## AgCO$_2$N$_6$ (space group P2/c)
HSE06 results
theoretical band gap: 3.5 eV

## Fr$_3$GaO$_3$ (space group C2/m)
r2SCAN+rVV10 results
energy above hull: 0.0 meV/atom
density: 7.62 g/cm³
formation energy with spin-orbit coupling: -1.697 eV/atom

## BaMgSn6 (space group P4/mmm)
r2SCAN results
mean Bader charge (Ba): 1.28 e
mean Bader charge (Mg): 1.40 e
mean Bader charge (Sn): -0.45 e

## LaAg$_2$Ga (space group Amm2)
r2SCAN results
mean Bader charge (La): 1.48 e
mean Bader charge (Ag): -0.58 e
mean Bader charge (Ga): -0.33 e

## Sc$_4$SnGeC$_2$ (space group P$\bar{6}$m2)
r2SCAN results
electrons per atom (filled shells, Sc 3d): 1.7
electrons per atom (filled shells, Sn 5s): 1.5
band centre from the Fermi level (filled shells, Sn 5s): -7.05 eV
electrons per atom (filled shells, Sn 5p): 2.9
electrons per atom (filled shells, Ge 4s): 1.6
band centre from the Fermi level (filled shells, Ge 4s): -8.05 eV

## HfNiAl2 (space group Cmcm)
r2SCAN results
states at the Fermi level: 0.34 per eV per atom

## Sc$_4$Pt$_5$Zn (space group P4/mmm)
r2SCAN results
electrons per atom (filled shells, Sc 3d): 1.8
band centre from the Fermi level (filled shells, Sc 3d): -3.07 eV
electrons per atom (filled shells, Pt 5d): 9.1
band centre from the Fermi level (filled shells, Pt 5d): -3.69 eV
electrons per atom (filled shells, Zn 3d): 10
band centre from the Fermi level (filled shells, Zn 3d): -7.67 eV

## ZrPtCu$_4$ (space group F$\bar{4}$3m)
r2SCAN results
colour CIELAB (L*): 79
colour CIELAB (a*): -7
colour CIELAB (b*): 2
colour CIELAB (C*): 8

## Y$_2$Zn$_2$Se (space group R$\bar{3}$m)
r2SCAN results
field gradient Vzz (Y): -0.73 ×10²¹ V/m²
field gradient's asymmetry (Y): 0.00
field gradient Vzz (Zn): 0.39 ×10²¹ V/m²
field gradient's asymmetry (Zn): 0.00
quadrupole coupling size (Zn): 1.15 MHz
highest NQR line (Zn): 0.346 MHz

## LaScB$_{12}$ (space group P4/mmm)
r2SCAN results
shear modulus: 83.2 GPa
Young's modulus: 215 GPa
Poisson ratio: 0.29
density: 3.76 g/cm³
hydrostatic bulk modulus: 175 GPa
universal anisotropy index: 5.6

## Sr$_2$NiAuAs$_2$ (space group P$\bar{6}$m2)
r2SCAN results
volume: 23 Å³/atom

## CsK3Mg2Sn2 (space group Pm)
r2SCAN results
mean electron effective mass: 0.37 m_e

## Fe$_3$(SO$_4$)$_4$·14H$_2$O (space group P$\bar{1}$)
r2SCAN+U+rVV10 results
electron density of states mass: 19 m_e
effective density of conduction states at 300 K: 2.1e+21 per cm³
distance to the next conduction band of its spin: 0.01 eV
distance to the conduction bottom of the other spin: 3.39 eV
hole density of states mass: 15 m_e
effective density of valence states at 300 K: 1.4e+21 per cm³

## Mg$_4$CuZn (space group I422)
r2SCAN results
shear modulus: 20.6 GPa
Young's modulus: 55.0 GPa
Poisson ratio: 0.34
density: 3.38 g/cm³
hydrostatic bulk modulus: 56.4 GPa
universal anisotropy index: 7.9

## SrLaRh$_2$Ga$_4$ (space group Amm2)
r2SCAN results
width of hyperbolic range: 0.00 eV
mean interband ε2 from 800 to 2500 nm: 36

## HfTi$_3$Sn$_2$C$_2$ (space group P3m1)
r2SCAN results
plasma frequency: 4.60 eV
rms Fermi velocity: 5.51 ×10⁵ m/s
resistivity times mean free path: 13.7 ×10⁻¹⁶ Ω m²
lowest plasma frequency: 3.05 eV
highest plasma frequency: 5.21 eV
resistivity times mean free path along best axis: 10.7 ×10⁻¹⁶ Ω m²

## C$_{10}$H$_9$BrN$_4$S (space group P$\bar{1}$)
r2SCAN+rVV10 results
formation energy: 0.1 eV/atom

## Tl$_6$SeO$_{12}$ (space group R$\bar{3}$)
r2SCAN results
states at the Fermi level per eV per atom of its element (Tl 6s): 0.00
states at the Fermi level per eV per atom of its element (Tl 6p): 0.00
states at the Fermi level per eV per atom of its element (Se 4p): 0.00
states at the Fermi level per eV per atom of its element (O 2p): 0.027

## LaEuH$_5$ (space group I4$_1$md)
r2SCAN results
formation energy: -0.7 eV/atom

## K$_3$Mn$_2$Br$_8$ (space group R$\bar{3}$m)
r2SCAN+U+rVV10 results
volume: 33 Å³/atom

## Mn2AuN (space group P21/m)
r2SCAN results
elastic constant (C46): 4.2 GPa

## La$_2$Rh$_2$Al$_3$ (space group C2/m)
r2SCAN results
mean Bader charge (La): 1.29 e
mean Bader charge (Rh): -2.78 e
mean Bader charge (Al): 1.00 e

## TiVCo$_2$ (space group P4/mmm)
r2SCAN results
states at the Fermi level per eV per atom of its element (Ti 3d): 0.54
states at the Fermi level per eV per atom of its element (V 3d): 1.48
states at the Fermi level per eV per atom of its element (Co 3d): 0.30

## Nb7B6C3 (space group Cmmm)
r2SCAN results
mean Bader basin volume (Nb): 11.6 Å³
mean Bader basin volume (B): 8.8 Å³
mean Bader basin volume (C): 11.6 Å³

## La$_3$CuAg$_2$ (space group P4/mmm)
r2SCAN results
interband ε2 (0.5 eV): 43
interband ε2 (0.75 eV): 29
interband ε2 (1 eV): 21
interband ε2 (1.25 eV): 18
interband ε2 (1.5 eV): 16
interband ε2 (2 eV): 12

## Rb$_3$YF$_6$ (space group Fm$\bar{3}$m)
r2SCAN results
density: 3.49 g/cm³

## Na$_4$P$_4$O$_{12}$·4H$_2$O (space group P$\bar{1}$)
r2SCAN results
formation energy: -1.9 eV/atom
experimental value: NaH2PO4 (P21/c): formation enthalpy -1536.8 kJ/mol (298 K)

## Y2ZnSe4 (space group Fd-3m)
r2SCAN+rVV10 results
bulk over shear modulus: 2.47
longitudinal sound speed: 4.42 km/s
transverse sound speed: 2.26 km/s
mean sound speed: 2.54 km/s
Debye temperature: 253 K
minimum lattice thermal conductivity: 0.56 W/(m K)

## Li$_2$Mo(PO$_4$)$_2$ (space group Cc)
r2SCAN+U shifted to the HSE06 gap results
refractive index at long wavelengths: 1.74
electronic permittivity: 3.01
refractive index at 589 nm: 1.80
birefringence at long wavelengths: 0.096
birefringence at 589 nm: 0.127
onset of direct absorption at 1 per μm: 1.97 eV

## CaYPtGa (space group Amm2)
r2SCAN results
interband ε2 (3 eV): 8.3
interband ε2 (5 eV): 5.0

## Ca$_2$MgIr$_4$Ga$_3$ (space group P$\bar{4}$m2)
r2SCAN results
states at Fermi level with spin-orbit coupling: 0.33 per eV per atom

## Na$_3$NdEr$_2$S$_6$ (space group C2/m)
r2SCAN results
mean Bader charge (Na): 0.87 e
mean Bader charge (Nd): 1.95 e
mean Bader charge (Er): 1.98 e
mean Bader charge (S): -1.42 e